Simulation summary

* La2YGa in Cmcm, no. 63: r2SCAN meta-GGA number of electrons in occupied 4s states per Ga atom 1.2, EF-referenced center of mass of the occupied Ga 4s partial DOS -5.86 eV, number of electrons in occupied 4p states per Ga atom 2.2, EF-referenced center of mass of the occupied Ga 4p partial DOS -1.27 eV